Simulation summary

With rev-vdW-DF2, we obtain for an ordered monolayer of the phosphonic acid C11H23O3P (R-PO(OH)2 → RPO3H* + ½ H2, R = undec-10-enyl) on bare Pt(111) substrate (3.75 molecules per nm², 1 per cell) (remark: not checked against measurements) a reaction energy per molecule (from the uncoated surface and the gas, negative if favourable) of -1.62 eV, a reaction energy per area (from the uncoated surface and the gas, negative if favourable) of -6.1 eV/nm² and a work function of the uncoated surface of 5.99 eV.